Simulation summary

* p(2×2) asymmetric-dimer reconstruction of clean Si(100), surface Si atom (bonded to 3 Si, and to Mo of the adsorbate; 0.2 Å below the adsorbate-free surface's top heavy atom; one of 2 alike) beside reacted MoCl5 (split into Cl3Mo (on Si) and 2 × Cl (on Si)), adsorption density 0.85 nm⁻²: HSE06 ΔSCF on r2SCAN+rVV10 geometries (remark: its lab check passed, but had no case like this; other products may be lower) Si 2p3/2 BE (vs. E_vac of the adsorbate-free surface, one-point calibration to experiment) 103.99 eV, silicon 2p3/2 core-electron binding energy shift (ΔCEBE) from the same level in the substrate -0.30 eV
* bare Si0.5Ge0.5(100), with buckled dimers (p(2×2)), Si atom (in ClH2Si; bonded to 2 H and Cl, and to Ge of the surface) of reacted SiH2Cl2 (split into ClH2Si (on Ge) and Cl (on Si)), coverage 0.82 per nm²: HSE06 ΔSCF on r2SCAN+rVV10 geometries (remark: its lab check passed, but had no case like this; one random arrangement of the alloy; other products may be lower) Si 2p3/2 BE (vs. E_vac of the adsorbate-free surface, one-point calibration to experiment) 105.96 eV, silicon 2p3/2 core-electron binding energy shift (ΔCEBE) from the same level in the substrate 1.74 eV